Calculated properties

1. gaseous Mo(NtBu)H2, name: (tert-butylimido)dihydridomolybdenum: binary-encounter-Bethe (BEB) theory on Hartree-Fock orbitals with an ωB97M-V threshold (remark: not checked against measurements; Hartree-Fock's electronic state may differ from DFT's) Maxwellian-averaged ionization rate coefficient at an electron temperature of 2 eV 4.9e-16 m³/s, Maxwellian-averaged ionization rate coefficient at an electron temperature of 3 eV 3.7e-15 m³/s, Maxwellian-averaged ionization rate coefficient at an electron temperature of 5 eV 2.3e-14 m³/s, Maxwellian-averaged ionization rate coefficient at an electron temperature of 10 eV 1.2e-13 m³/s
2. 4H-SiC [P63mc], Pb on C's site, on the 2b site with 4 Si neighbours at a mean 1.88 Å: DFT-HSE06 (remark: a charge may not be stable) maximum stable charge state 3 e